Computed values

Q: What does rev-vdW-DF2 give for H loss from cyclo[CH₂CH₂CH₂CH₂CHCH]* to the surface, giving cyclo[CH₂CH₂CH₂CHCHCH]* + H*, on Ru(10-11) (remark: not checked against measurements)?
A: The reaction energy (each species adsorbed separately) is -0.55 eV.

Task: estimate the optB88-vdW//r2SCAN+rVV10 result for the reaction InMe3 → InMe2* + Me* (InMe3 = trimethylindium) at a full inhibitor layer of (dimethylamino)trimethylsilane (bound by SiMe3(NMe2) → SiC5H14N* + ½ H2; 2.0 per nm²), less one molecule per cell, on clean Mo(110) (1.54 nm² cell) (remark: not checked against measurements; other bonds change too).
Answer: reaction energy (from the separated reactants to the adsorbed products) -3.63 eV